First-principles data

At the DFT-r2SCAN level, Sc5Ir4Cu (P4/mmm) shows a field gradient Vzz (Cu) of 0.54 ×10²¹ V/m², a field gradient's asymmetry (Cu) of 0.00, a quadrupole coupling size (Cu) of 2.86 MHz and a highest NQR line (Cu) of 1.43 MHz.
According to DFT-r2SCAN, Fe2Sb (P4/nmm) has a states at the Fermi level per eV per atom of its element (Fe 3d) of 0.38, a states at the Fermi level per eV per atom of its element (Sb 5s) of 0.031 and a states at the Fermi level per eV per atom of its element (Sb 5p) of 0.32.
At the DFT-r2SCAN level, Ti4CuZnN2 (P-6m2) shows a mean Bader basin volume (Ti) of 9.9 Å³, a mean Bader basin volume (Cu) of 19.3 Å³, a mean Bader basin volume (Zn) of 20.3 Å³ and a mean Bader basin volume (N) of 11.1 Å³.
At the DFT-r2SCAN level, BaMg9Zn3 (C2/m) shows a states at the Fermi level per eV per atom of its element (Ba 5d) of 1.07 and a states at the Fermi level per eV per atom of its element (Zn 3d) of 0.004.